formula, space group, case, method, remark, bulk modulus [GPa]
Pd2AlGa, "P4/mmm, no. 123", superlattice with a 1 + 1 repeat, PET-OMat-S (machine-learned potential), -, 134
CoPdB2, "P21/c, no. 14", superlattice with a 2 + 2 repeat, DFT (PBEsol), -, 282
Cr3Cu, "Pm-3n, no. 223", -, SevenNet-0 (machine-learned potential), -, 232
TaCoNiAl, "R-3m, no. 166", superlattice with a 2 + 2 repeat, DFT (r2SCAN), -, 205
Pd4TeS, P-6m2, 1 + 1 superlattice, PET-MAD-S 1.6 (machine-learned potential), -, 131
HoOH, F-43m, -, SOGGA11, doubtful: the cell isn't fully relaxed, 71
CsCl-type PdAl, -, -, hybrid DFT (HSE06), -, 167
Nb2Ni3, P4/nmm, -, MACE-MPA-0 (machine-learned potential), -, 166
Cd4SSeTe2, "I-4, no. 82", -, Stillinger-Weber (force field), -, 49
Mg2LiY, "P4/mmm, no. 123", superlattice with a 1 + 1 repeat, DFT (PBEsol), -, 33
CsRbMgCdSb2, "Pm, no. 6", superlattice with a 2 + 2 repeat, hybrid DFT (HSE06), -, 18
WPd4, I4/m, -, PET-OMAD-S (machine-learned potential), -, 234
Zr2CN, "Pmmm, no. 47", superlattice with a 3 + 3 repeat, PET-MAD-S 1.6 (machine-learned potential), -, 213
Mg2RuAg, "P4/mmm, no. 123", -, DFT (PBEsol), -, 104
VPdIr4, "C2/m, no. 12", -, MACE-MPA-0 (machine-learned potential), -, 311
HfTiWAl2Ga, "P2/m, no. 10", superlattice with a 2 + 2 repeat, DFT (PBEsol), -, 150
NiGe2, "Pnnm, no. 58", -, SevenNet-0 (machine-learned potential), -, 114
PdGa, "Pm-3m, no. 221", -, rev-vdW-DF2, -, 140
CoIrNiPtCu6, "Pm, no. 6", superlattice with a 1 + 1 repeat, PET-OMat-S (machine-learned potential), -, 172
Fe4MnCoPt2, "P-6m2, no. 187", superlattice with a 1 + 1 repeat, PET-OMat-S (machine-learned potential), -, 214
ZrWSe4, "R3m, no. 160", superlattice with a 1 + 1 repeat, GFN1-xTB (tight binding), doubtful: it relaxed to a cell whose proportions differ from the given one's by over 8%, 50
NbCuNi, Imma, 1 + 1 superlattice, SevenNet-l3i5 (machine-learned potential), -, 183
Zr8Cu2AsP, "P4/m, no. 83", superlattice with a 2 + 2 repeat, PET-OMat-S (machine-learned potential), -, 113
NaLaNiCuAs2, "P3m1, no. 156", superlattice with a 1 + 1 repeat, SevenNet-l3i5 (machine-learned potential), -, 44